Computed values

HoNi4As2 (P4_2/mnm, tetragonal) / r2SCAN / ρ 9.49 g cm⁻³ / density of states at the Fermi energy 0.70 per eV per atom
CuGaSi2As4 (I-42m, tetragonal) / r2SCAN / average volume per atom 21.1 Å³ per atom
LiCuZnTe2 (P-4m2, tetragonal) / HSE06 / average volume per atom 23.8 Å³ per atom
ScPt5Ge (I4/mmm, tetragonal) / r2SCAN / ρ 16.08 g cm⁻³ / formation energy with respect to competing phases 38 meV atom⁻¹ / crystal binding energy relative to isolated atoms 6.01 eV per atom / density of states at the Fermi energy 0.51 per eV per atom